Q: What does r2SCAN+rVV10 give for a 5-atom Sn cluster on bare β-Si3N4(0001) (lowest flat-lying form) (remark: the surface is metastable, as it has a lower form)?
A: The smallest Sn-Sn separation within the cluster is 3.26 Å, the minimum distance to surface N atoms is 2.15 Å, the Q_Bader of the cluster is 3.42 e, the total Hirshfeld spin moment of the cluster is 0.0 Bohr magnetons and the cluster–support adhesion energy, E_adh (gas-phase cluster fixed in the adsorbed geometry as reference, positive for binding) is 16.21 eV.

Task: estimate the PBEsol result for Sn3 cluster adsorbed on clean RuO₂(110) (most stable flat-lying geometry) (remark: the slab's magnetism may be an artefact).
Answer: smallest Sn-Sn separation within the cluster 3.26 Å, minimum distance to surface O atoms 2.08 Å, Q_Bader of the cluster 2.85 e, total Hirshfeld spin moment of the cluster 0.0 Bohr magnetons and cluster–support adhesion energy, E_adh (gas-phase cluster fixed in the adsorbed geometry as reference, positive for binding) 7.60 eV